First-principles data

## UCoGa [P-62m]
DFT (PBEsol) results
length of lattice vector a: 6.432 Å
lattice constant c: 3.952 Å
experimental value: a = 6.692 Å (Fe2P type, 298 K)

## WSSe [Pmma, No. 51], two-dimensional structure, 2-layer-thick film
r2SCAN+D3(BJ) results
cleavage energy Ecl: 0.5 J m-2

## L12 Ru3Nb, niobium-site zinc (Zn_Nb), substitution level 1/8
DFT (PBEsol) results
electronic DOS in a window of about ±0.4 eV centered on the Fermi energy: 1.118 states/eV per atom

## IrMn2Hf3 [P4/mmm, No. 123], hafnium-site molybdenum (Mo_Hf) (next to 6 Hf and 8 Mn), with 16.7% molybdenum
vdW-DF-cx results
electronic DOS in a window of about ±0.4 eV centered on the Fermi energy: 0.522 states/eV per atom
total spin magnetic moment of the cell: 0.000 μB
largest atomic spin magnetic moment: 0.000 μB